| Formula | System | Method | Remark | log K<sub>eq</sub> at 25 °C |
|---|---|---|---|---|
| the aqueous equilibrium [Ge(OH)5]⁻ + C2H5NO2 ⇌ [Ge(C2H4NO2)(OH)4]⁻ + H2O | ligand, in any protonation state: glycinate | ωB97M-V/SMD//B3LYP-D4 with 12 explicit outer waters plus a DLPNO-CCSD(T) correction found without them | not checked against measurements, and ωB97M-V/SMD's mean absolute error on binding constants is 1.8 log units | 3.5 |
| reaction [SiO(OH)<sub>3</sub>]⁻ + C<sub>2</sub>H<sub>5</sub>NO<sub>2</sub> ⇌ [Si(C<sub>2</sub>H<sub>3</sub>NO<sub>2</sub>)(OH)<sub>3</sub>]⁻ + H<sub>2</sub>O in aqueous solution | ligand, in any protonation state: acetohydroxamate | r2SCAN-D4/SMD//B3LYP-D4 with 12 explicit outer waters | not checked against measurements, and ωB97M-V/SMD's mean absolute error on binding constants is 1.8 log units | -1.5 |
| Hf(OH)<sub>4</sub>(H<sub>2</sub>O)<sub>2</sub>(aq) + H⁺ + CH<sub>3</sub>O<sub>3</sub>S⁻ = Hf(CH<sub>3</sub>O<sub>3</sub>S)(OH)<sub>3</sub>(H<sub>2</sub>O)<sub>2</sub>(aq) + H<sub>2</sub>O | ligand, in any protonation state: methanesulfonate | PBE0-D3(BJ)/SMD//B3LYP-D4 with no outer waters and a literature proton hydration energy | not checked against measurements, and ωB97M-V/SMD's mean absolute error on binding constants is 8.1 log units | 8.2 |
| reaction [MoO<sub>2</sub>(OH)<sub>2</sub>(H<sub>2</sub>O)] + C<sub>9</sub>H<sub>7</sub>NO ⇌ [MoO<sub>2</sub>(C<sub>9</sub>H<sub>6</sub>NO)(OH)(H<sub>2</sub>O)] + H<sub>2</sub>O in aqueous solution | ligand, in any protonation state: 8-hydroxyquinolinate | LC-ωPBE-D3(BJ)/SMD//B3LYP-D4 with no outer waters | not checked against measurements, and ωB97M-V/SMD's mean absolute error on binding constants is 8.1 log units | 6.6 |